{"compound": "trigonal AuInPdSn", "space_group": "P3m1", "method": "GGA-PBEsol", "atomic volume [Å³/atom]": 21}
{"compound": "orthorhombic BN", "space_group": "Fmm2", "measured": "BN (hexagonal B12): density = 2.25 g/cm³ (X-ray density)", "method": "rev-vdW-DF2", "volumetric mass density [g/cc]": 2.286, "mean nearest-neighbor separation [Å]": 1.450, "lattice parameter a [Å]": 2.514, "unit-cell parameter b [Å]": 6.596, "unit cell dimension c [Å]": 4.348, "closest interatomic contact involving boron [Å]": 1.450}